La5Sc4Au4 (I4/m) by r2SCAN → B0 51 GPa
La2BiO5 (C2) by r2SCAN → B0 93 GPa
YAu2 (I4/mmm) by r2SCAN → B0 108 GPa
MgNiGa4O8 (R3m) by r²SCAN+U → B0 194 GPa
Ba4In6Bi7 (Im-3m) by r²SCAN+rVV10 → B0 37 GPa
Y3ScZn2 (Pmc21) by r2SCAN → B0 58 GPa
YMn2GeN (Cmcm) by r2SCAN → B0 102 GPa
Mg2FeRh4Sn (P4/mmm) by r2SCAN → B0 170 GPa